Computed values

* Ga2AlPAs2 (space group Imm2): PET-MAD-S 1.6 (machine-learned potential) ΘD (elastic) 368.1 K
* yttrium gallium aluminum nitride YGaAlN₃ (space group No. 4): GGA-PBEsol ΘD (elastic) 522.9 K
* titanium tantalum palladium silicide Ti₂TaPd₃Si₃ (space group No. 38): SevenNet-0 (machine-learned potential) ΘD (elastic) 294.0 K
* N2 O1 Si1 Zr1 (space group No. 8): MACE-MPA-0 (machine-learned potential) ΘD (elastic) 501.7 K